DFT results

With WC, we obtain for ordered Hf₀.₅Zr₀.₅O₂ (Cmmm, No. 65) (+3% uniaxial strain parallel to [100]) a strain energy per atom of 13.01 meV per atom and a σ (uniaxial, tension positive) of 10.83 GPa.
Calculations on rock-salt TiN (Fm-3m) (+1.5% uniaxial strain along [111]) with MEAM (force field) yield a strain energy per atom of 3.040 meV per atom and a σ (uniaxial, tension positive) of 6.797 GPa.
Calculations on Ga2AlAs3 (P3m1) (+2% uniaxial strain along [11-20]) with LDA yield a strain energy per atom of 3.083 meV per atom and a σ (uniaxial, tension positive) of 2.169 GPa.
With BLYP, we obtain for ordered In₀.₅Ga₀.₅As₀.₅Sb₀.₅ (Pmm2, No. 25) (-1.5% uniaxial strain parallel to [010]) a strain energy per atom of 1.549 meV per atom and a σ (uniaxial, tension positive) of -1.031 GPa.
With PET-OMat-S (machine-learned potential), we obtain for Ba2ZrSnO6 (P4/mmm) (-3% uniaxial strain along [001]) a strain energy per atom of 10.94 meV per atom and a σ (uniaxial, tension positive) of -8.106 GPa.
Calculations on AgAuTe₄ (P2/c, No. 13) (-4.5% (100) biaxial strain) with r2SCAN (remark: doubtful) yield a strain energy per atom of 25.99 meV per atom.
With MACE-MPA-0 (machine-learned potential), we obtain for RhSr₂O₂S₂ (Imm2, No. 44) (+1% (001) biaxial strain) (remark: doubtful: it relaxed to a cell whose proportions differ from the given one's by over 8%) a strain energy per atom of 1.090 meV per atom and a ⟨σ∥⟩ (tension positive) of 0.914 GPa.
With BLYP+D3, we obtain for CuCsCl₃ (C222₁, No. 20) (-1% (001) biaxial strain) a strain energy per atom of 0.893 meV per atom and a ⟨σ∥⟩ (tension positive) of -0.506 GPa.